Simulation summary

Task: estimate the r2SCAN+rVV10 result for trigonal PtOSe (#156).
Answer: elastic constant C44 42.05 GPa

Task: estimate the MACE-MPA-0+D3(BJ) (machine-learned potential) result for rhombohedral BiSbSeTe2 (#160).
Answer: elastic constant C44 24.99 GPa and Poisson's ratio (Hill average) 0.281

Task: estimate the MACE-MPA-0+D3(BJ) (machine-learned potential) result for trigonal Ga4Te2SeS (#156).
Answer: elastic constant C44 12.55 GPa and Poisson's ratio (Hill average) 0.268

Task: estimate the MACE-MPA-0 (machine-learned potential) result for hexagonal GaCo3HfTa (#187).
Answer: elastic constant C44 33.29 GPa and highest zone-centre vibration of the computed cell 284.4 cm⁻¹

Q: What does SevenNet-l3i5 (machine-learned potential) give for hexagonal FeMgB4 (#191)?
A: The elastic constant C44 is 35.02 GPa.

Task: estimate the PET-OMAD-S (machine-learned potential) result for SnSi2Ge3 (I-4m2).
Answer: elastic constant C44 36.90 GPa

Task: estimate the LDA result for Ca2Pt3O8 (R-3m).
Answer: elastic constant C44 29.58 GPa, Poisson's ratio (Hill average) 0.356, longitudinal speed of sound in a polycrystal 5.036 km/s, transverse speed of sound in a polycrystal 2.381 km/s and elastic Debye temperature 341.1 K

Q: What does PBE give for AuYSe2 (P3m1) (remark: doubtful)?
A: The elastic constant C44 is 14.51 GPa, the Poisson's ratio (Hill average) is 0.358, the longitudinal speed of sound in a polycrystal is 2.591 km/s, the transverse speed of sound in a polycrystal is 1.219 km/s and the elastic Debye temperature is 134.7 K.

Q: What does Stillinger-Weber (force field) give for trigonal Zn4S3Te (#156)?
A: The elastic constant C44 is 25.95 GPa, the Poisson's ratio (Hill average) is 0.349, the longitudinal speed of sound in a polycrystal is 5.846 km/s, the transverse speed of sound in a polycrystal is 2.814 km/s and the elastic Debye temperature is 335.1 K.

Task: estimate the SevenNet-0+D3(BJ) (machine-learned potential) result for rhombohedral TiSi6C7 (#160).
Answer: elastic constant C44 63.21 GPa and Poisson's ratio (Hill average) 0.312

Q: What does LDA give for MgCdTe2 (I-42d)?
A: The elastic constant C44 is 18.38 GPa, the Poisson's ratio (Hill average) is 0.362, the longitudinal speed of sound in a polycrystal is 3.510 km/s, the transverse speed of sound in a polycrystal is 1.634 km/s and the elastic Debye temperature is 170.8 K.

Task: estimate the PET-MAD-S 1.6 (machine-learned potential) result for rhombohedral AuSbTe2 (#160).
Answer: elastic constant C44 22.86 GPa, Poisson's ratio (Hill average) 0.314, longitudinal speed of sound in a polycrystal 2.893 km/s, transverse speed of sound in a polycrystal 1.506 km/s and elastic Debye temperature 166.1 K